Simulation summary

| Formula | Symmetry | Method | Result |
|---|---|---|---|
| orthorhombic Hf-Pd-Au compound HfPdAu | Cmmm | r²SCAN | D(EF) with spin-orbit interaction 0.24 per eV per atom |
| BaAlNbO5 | C2/c | r²SCAN | ΔHf -3.2 eV/atom |
| WNi | P21/m | r²SCAN | ε″ (interband, 0.5 eV) 75; ε″ (interband, 0.75 eV) 62; ε″ (interband, 1 eV) 45; ε″ (interband, 1.25 eV) 37; ε″ (interband, 1.5 eV) 29; ε″ (interband, 2 eV) 25 |
| tetragonal Y-Hf-Ga compound YHfGa6 | P4/mmm | r²SCAN | interband ε2 averaged over 800–2500 nm 46 |
| Ba2Ag6Ga3 | P-62m | r²SCAN | ε″ (interband, 0.5 eV) 71; ε″ (interband, 0.75 eV) 39; ε″ (interband, 1 eV) 37; ε″ (interband, 1.25 eV) 28; ε″ (interband, 1.5 eV) 22; ε″ (interband, 2 eV) 19 |
| tetragonal Hf-Ga compound Hf2Ga3 | P4/m | r²SCAN | interband ε2 averaged over 800–2500 nm 36 |
| tetragonal cerium technetium iridium silicide (CeTcIrSi2) | I-4m2 | r²SCAN | mean Bader basin volume V_Bader of Ce 19.2 Å3; mean Bader basin volume V_Bader of Tc 18.2 Å3; mean Bader basin volume V_Bader of Ir 22.2 Å3; mean Bader basin volume V_Bader of Si 13.7 Å3 |
| tetragonal Sc-Hf-Rh compound ScHfRh2 | P4/mmm | r²SCAN | distance between the nearest hafnium and rhodium atoms 2.78 Å; distance between the nearest scandium and rhodium atoms 2.83 Å |
| tetragonal K2VO(P2O7) | P4bm | r2SCAN+U | magnetization M 0.0 μB/atom |
| monoclinic Zr-Nb-Rh compound Zr6NbRh2 | C2/m | r²SCAN | modulus of rigidity 38.6 GPa; Young's modulus (Y) 104 GPa; Poisson's ratio 0.35; ρ 7.81 g cm⁻³; K 118 GPa; universal anisotropy factor AU 0.33 |
| trigonal Pd-Au compound Pd7Au2 | P-31m | r²SCAN | D(EF) with spin-orbit interaction 1.21 per eV per atom |
| BaZnInBi2 | C2/m | r2SCAN+rVV10 | electric field gradient Vzz at Ba 4.21 ×10²¹ V/m²; asymmetry parameter of the electric field gradient at Ba 0.96; absolute value of the nuclear quadrupole coupling constant of barium 24.0 MHz; highest NQR transition frequency for Ba 13.7 MHz; electric field gradient Vzz at Zn -2.34 ×10²¹ V/m²; asymmetry parameter of the electric field gradient at Zn 0.66 |
| ZnCo2SbO6 | P1 | r2SCAN+U shifted to the HSE06 gap | long-wavelength limit of the optical refractive index n∞ 2.13; optical permittivity ε_opt 4.56; real part of the complex refractive index at 589 nm 2.23; optical birefringence (λ → ∞) 0.288; birefringence at 589 nm 0.372; V-number 13 |
| trigonal Nb-W-Mn compound NbWMn4 | P-3m1 | r²SCAN | n(Nb 4d) per atom summed over filled states 4.4; Nb 4d-band center vs. EF (occupied states) -2.11 eV; n(W 5d) per atom summed over filled states 5.1; W 5d-band center vs. EF (occupied states) -2.33 eV; n(Mn 3d) per atom summed over filled states 5.7; Mn 3d-band center vs. EF (occupied states) -2.87 eV |
| monoclinic strontium gadolinium tantalate | C2/m | r²SCAN | m*_DOS (electrons) 0.61 m_0; electron effective density of states (Nc) at room temperature 1.2e+19 cm⁻³; energy offset of the next same-spin conduction band 0.25 eV; opposite-spin CB edge relative to the overall CB minimum 0.22 eV; effective mass of holes 1.9 m_0; hole density-of-states effective mass 2.0 m_0 |
| monoclinic C14H12CuN8S2 | C2/c | r2SCAN+rVV10 | energy above the convex hull 243 meV/atom; cohesive energy (E_coh) 4.94 eV/atom; ρ 1.77 g cm⁻³ |